Computed values

With DFT (r2SCAN), we obtain for rhombohedral CaNi2Cu in R3m an energy of formation of -0.1 eV per atom.
With DFT (r2SCAN), we obtain for orthorhombic TiCoGa2 in Cmcm an energy of formation of -0.4 eV per atom.
With r2SCAN+U, we obtain for RbCuF3 in I4/mcm an energy of formation of -2.4 eV per atom.
Calculations on monoclinic Sn4TeSe2S in P2/m with r2SCAN+rVV10 yield an energy of formation of -0.4 eV per atom.
With r2SCAN+U, we obtain for orthorhombic FeAmO3 in Pnma an energy of formation of -2.5 eV per atom.
Calculations on hexagonal Hf4AlC2P in P-6m2 with DFT (r2SCAN) yield an energy of formation of -1.0 eV per atom.
With DFT (r2SCAN), we obtain for tetragonal AgAu7Al2 in I4/mmm an energy of formation of -0.2 eV per atom.
With DFT (r2SCAN), we obtain for tetragonal SrSc4Pt5 in P4/mmm an energy of formation of -1.2 eV per atom.
Calculations on MgMn3O(PO4)3 in P21/m with r2SCAN+U yield an energy of formation of -2.4 eV per atom.
Calculations on Sc4Bi2AsSe in P2/m with DFT (r2SCAN) yield an energy of formation of -1.3 eV per atom.
With DFT (r2SCAN), we obtain for Nb14WAu in Cmmm an energy of formation of 0.0 eV per atom.
With DFT (r2SCAN), we obtain for Sc3Sn2 in P4/mbm an energy of formation of -0.6 eV per atom.